DFT results

According to r2SCAN meta-GGA, the (Ti$_{\mathrm{Si}}$–C$_{\mathrm{Si}}$) defect complex in β-silicon nitride (charge state -2, C1 symmetry) (remark: the ground state's spin is unsure; the defect has a further local mode, which wasn't calculated; further local modes may be missing) has a shortest C–N bond length at the defect of 1.413 Å and a total spin magnetic moment of 0 μ_B. At the r²SCAN+rVV10 level, a C atom (in C7H15N2, which has no bond to the surface; bonded to N and 2 C; one of 2 alike) of reacted N,N'-dimethyl-2,4-pentanediimine (enamine) (turned into C7H15N2 (with H from the slab, with no bond to the surface)) on (101) face of alpha-cristobalite SiO$_{2}$ carrying 4.9 hydroxyls per square nanometre as single silanols (adsorbate coverage of 0.61 per nm²) (remark: other products may be lower) shows a d_C-N of 1.33 Å, a length of the shortest carbon–carbon bond of 1.39 Å, a C-C bond length (max) of 1.49 Å and a z coordinate relative to the highest non-hydrogen atom of the slab without adsorbate of 1.8 Å.